Simulation summary

[PBEsol] orthorhombic MnP(1 0 0) surface [No. 62], 7.7 Å film: density of states within about 0.2 eV of the Fermi energy = 0.856 states/eV per atom, electron spin polarization in an energy window around EF = -7.25 %, maximum local spin moment = 2.134 Bohr magnetons
[PW91] B33 ZrNi: density of states within about 0.2 eV of the Fermi energy = 0.695 states/eV per atom, average Fermi velocity = 3.143 10⁵ m/s
[PBE+D3(BJ)] rhombohedral InSbTe₃ [No. 160], two-dimensional structure, 3 layers (remark: doubtful): density of states within about 0.2 eV of the Fermi energy = 0.157 states/eV per atom
[r2SCAN] cubic Na₂CdSi(1 1 0) surface [No. 216], 7.4 Å film (remark: doubtful): density of states within about 0.2 eV of the Fermi energy = 0.133 states/eV per atom
[LDA (VWN)] TiH₂, (101) slab, about 8 Å thick, with O for the outermost H (remark: doubtful): density of states within about 0.2 eV of the Fermi energy = 0.338 states/eV per atom
[PBEsol] cubic CdO(0 0 1) surface [No. 225], 14.1 Å film: density of states within about 0.2 eV of the Fermi energy = 0.193 states/eV per atom
[PBEsol] orthorhombic MoFe₂B₄(0 0 1) surface [No. 71], 18.8 Å film: density of states within about 0.2 eV of the Fermi energy = 0.514 states/eV per atom, electron spin polarization in an energy window around EF = -54.57 %, maximum local spin moment = 1.633 Bohr magnetons
[PW91] rock-salt InN [No. 225]: density of states within about 0.2 eV of the Fermi energy = 0.031 states/eV per atom
[WC] orthorhombic HfNiSi₂(1 0 0) surface [No. 31], 3.8 Å film: density of states within about 0.2 eV of the Fermi energy = 0.416 states/eV per atom
[WC] Ni3Te2 [P21/m]: density of states within about 0.2 eV of the Fermi energy = 0.888 states/eV per atom
[PBEsol] NbWSi4 [C2/m]: density of states within about 0.2 eV of the Fermi energy = 0.259 states/eV per atom
[PBEsol] orthorhombic PtNiGe₂(0 1 0) surface [No. 26], 11.9 Å film: density of states within about 0.2 eV of the Fermi energy = 0.538 states/eV per atom
[PBE+D3(BJ)] rhombohedral CuAl₂S₄ [No. 160]: density of states within about 0.2 eV of the Fermi energy = 0.240 states/eV per atom
[PBE] orthorhombic YTlGe(0 1 0) surface [No. 63], 20.7 Å film (remark: doubtful): density of states within about 0.2 eV of the Fermi energy = 0.501 states/eV per atom
[PBE] bcc Fe [Im-3m], (111) surface, 8.1 Å film: density of states within about 0.2 eV of the Fermi energy = 1.239 states/eV per atom, electron spin polarization in an energy window around EF = 14.79 %, maximum local spin moment = 2.694 Bohr magnetons
[PBEsol] rhombohedral Ba₂N(112̄0) surface [No. 166], 8.1 Å film: density of states within about 0.2 eV of the Fermi energy = 0.181 states/eV per atom
[PBEsol] orthorhombic ordered CrP₀.₅As₀.₅ [No. 31]: density of states within about 0.2 eV of the Fermi energy = 0.911 states/eV per atom, VRH shear modulus G = 121.2 GPa, isotropic Young's modulus in the Voigt–Reuss–Hill (VRH) scheme = 301.1 GPa, ν (Hill average) = 0.242, aggregate compressional wave velocity VP = 7.212 km/s, transverse elastic wave velocity in the polycrystal = 4.205 km/s
[PBE] RhPt [P4/mmm], (101) surface, 20.3 Å film: density of states within about 0.2 eV of the Fermi energy = 1.898 states/eV per atom
[LDA] Fe₂Ni, (101̄0) slab, about 10 Å thick ({211} on the underlying cubic axes), with Mn for the outermost Fe: density of states within about 0.2 eV of the Fermi energy = 1.357 states/eV per atom, electron spin polarization in an energy window around EF = -44.77 %, maximum local spin moment = 3.485 Bohr magnetons
[PBE] RuNiGe2 [P21] (remark: doubtful): density of states within about 0.2 eV of the Fermi energy = 0.210 states/eV per atom
[r²SCAN+D3(BJ)] tetragonal Th₂Cu [No. 140]: density of states within about 0.2 eV of the Fermi energy = 1.047 states/eV per atom
[PBEsol] CoP, (001) slab, about 11 Å thick, with B for the outermost P: density of states within about 0.2 eV of the Fermi energy = 0.534 states/eV per atom
[r2SCAN] tetragonal RuFe₂Ni(1 1 0) surface [No. 123], 6.3 Å film: density of states within about 0.2 eV of the Fermi energy = 0.639 states/eV per atom, electron spin polarization in an energy window around EF = -43.12 %, maximum local spin moment = 3.304 Bohr magnetons
[optB88-vdW] tetragonal BaCu₂As₂(1 0 1) surface [No. 139], 7.9 Å film: density of states within about 0.2 eV of the Fermi energy = 0.489 states/eV per atom